Computed values

According to optB88-vdW, NiPtSi2(010) [Pmc2_1, No. 26] (17.6 Å thick film) (remark: doubtful: it includes the strain energy of another functional's geometry) has a surface energy γ of 2.2 J m⁻².

According to rev-vdW-DF2, a sheet of scacchite (MnCl2) [R-3m] (2 layers) (remark: not the ground state) has an E_vac − E_VBM of 6.4 eV.

According to DFT-PBE, GeNi2Ru2Si(11-20) [P3m1, No. 156] (6.2 Å thick film) has a theoretical bandgap of 0.0 eV.

According to DFT-PBEsol, a two-dimensional (2D) nanosheet of TaSe2 (tantalum(IV) selenide) has a cell parameter a of 3.421 angstrom and a z_max − z_min of the atomic positions of 3.341 angstrom.

At the PET-MAD-S 1.6 (machine-learned potential) level, GeNbSi3W [Pm, No. 6] shows a mean atomic volume of 14 Å^3/atom.

According to SevenNet-l3i5 (machine-learned potential), AlInO3 [R3c, No. 161] has a mean atomic volume of 11 Å^3/atom.

At the DFT-r2SCAN level, a neutral nitrogen monovacancy in δ′-niobium(III) nitride (36-atom cell, Nb-rich growth conditions) shows a formation enthalpy of 0.6 eV.

At the PET-OMat-S (machine-learned potential) level, AgAs2PtSr2 [P-6m2, No. 187] shows a C44 of 23.34 GPa.

According to DFT-PBEsol, the (11-20) surface of InGaNSb [R3m] (3.9 Å film) has an electron affinity (EA) of 3.6 eV.

According to PET-MAD-S 1.6+D3(BJ) (machine-learned potential), BiSbSeTe2 [C2/m, No. 12] has a mean atomic volume of 32 Å^3/atom.

At the DFT-PBEsol level, L21 MgNi2Sn(110) (8.6 Å thick film) shows a theoretical bandgap of 0.0 eV.

According to DFT-PBE, γ-molybdenum monocarbide [P-6m2, No. 187] has a DOS near E_F (about ±0.2 eV) of 0.216 states/eV per atom and an average band velocity magnitude at E_F of 5.506 10⁵ m/s.